NbNi4 (Imma), (001) surface, 12.2 Å film by hybrid DFT (HSE06) -> calculated bandgap energy 0.00 eV